DFT results

PBEsol ΔSCF on r2SCAN geometries predicts that an N atom (bonded to 4 Ta at 2.06 to 2.38 Å and 1 La at 2.48 Å; bonded to the added La; in the electrode's outer plane) at La on Ta's site (0.8 Å outside the electrode's outer plane) in a stack of TaN(001)/a-Al₂O₃/TaN(001) (+4.8 O/nm²) (remark: atoms' shifts narrowly missed their lab check; one small model of the interface; the stack has a lower, rebuilt form; includes a wider rearrangement of the stack; atoms move off their sites) has a core-level N 1s binding energy (from the Fermi level, calibrated to one measured line) of 397.24 eV, a core-level N 1s binding-energy shift (relative to the mean line inside the electrode without the defect) of -1.19 eV, an initial-state part of the N 1s shift (relative to the mean line inside the electrode without the defect) of -1.23 eV and a final-state (screening) part of the N 1s shift (relative to the mean line inside the electrode without the defect) of 0.04 eV.

r2SCAN ΔSCF on r2SCAN+rVV10 geometries predicts that an N atom (bonded to 2 C and Hf) of intact adsorbed Hf(NEtMe)4 on bare MgO(100) surface (at a coverage of 0.71/nm²) (remark: its lab check passed, but had no case like this) has a core-level N 1s binding energy (from the vacuum level of the adsorbate-free surface, calibrated to one measured line) of 401.75 eV.

PBEsol ΔSCF on r2SCAN+rVV10 geometries predicts that an N atom (in a molecule with no bond to the surface; bonded to 2 C and Mo; one of 4 alike) of intact adsorbed Mo(NMe2)4 on α-cristobalite SiO₂ (101) with silanol number αOH = 4.9 nm⁻² (single silanols) (at a coverage of 0.61/nm²) (remark: its lab check passed, but had no case like this) has a core-level N 1s binding energy (from the vacuum level of the adsorbate-free surface, calibrated to one measured line) of 403.31 eV.

r2SCAN ΔSCF on r2SCAN+rVV10 geometries gives a surface N atom (bonded to 2 H and Si, and to Si of the adsorbate; 0.1 Å above the adsorbate-free surface's top heavy atom) beside intact adsorbed SiF4 on NH₂/H-terminated Si(100)-(2×1) (one of each per dimer, all NH₂ on the same side of the dimer row) (at a coverage of 0.85/nm²) (remark: its lab check passed, but had no case like this) a core-level N 1s binding energy (from the vacuum level of the adsorbate-free surface, calibrated to one measured line) of 403.84 eV.